Computed values

At the DFT (r2SCAN) level, Al2Zn3Au8 [No. 65] shows a Drude plasma energy ħΩ_p of 6.63 eV, a √⟨v_F²⟩ of 10.1 ×10⁵ m/s, a product of resistivity and mean free path of 11.9 ×10⁻¹⁶ Ω m², a ħω_p,min of 6.08 eV, a largest principal value of ωp of 7.40 eV and a product of bulk resistivity and mean free path (ρ0λ) along the optimal axis of 10.3 ×10⁻¹⁶ Ω m².
According to DFT (r2SCAN), AuRhCaSi2 [No. 119] has a Drude plasma energy ħΩ_p of 4.72 eV, a √⟨v_F²⟩ of 5.14 ×10⁵ m/s, a product of resistivity and mean free path of 12.1 ×10⁻¹⁶ Ω m², a ħω_p,min of 4.68 eV, a largest principal value of ωp of 4.74 eV and a product of bulk resistivity and mean free path (ρ0λ) along the optimal axis of 11.3 ×10⁻¹⁶ Ω m².
According to DFT (r2SCAN), NdMg5Ni [Cmcm] has a Drude plasma energy ħΩ_p of 3.43 eV, a √⟨v_F²⟩ of 5.00 ×10⁵ m/s, a product of resistivity and mean free path of 22.7 ×10⁻¹⁶ Ω m², a ħω_p,min of 2.38 eV, a largest principal value of ωp of 4.73 eV and a product of bulk resistivity and mean free path (ρ0λ) along the optimal axis of 13.0 ×10⁻¹⁶ Ω m².
At the DFT (r2SCAN) level, Ga2Y5Te [No. 140] shows a Drude plasma energy ħΩ_p of 1.73 eV, a √⟨v_F²⟩ of 2.20 ×10⁵ m/s, a product of resistivity and mean free path of 40.5 ×10⁻¹⁶ Ω m², a ħω_p,min of 1.68 eV, a largest principal value of ωp of 1.82 eV and a product of bulk resistivity and mean free path (ρ0λ) along the optimal axis of 38.7 ×10⁻¹⁶ Ω m².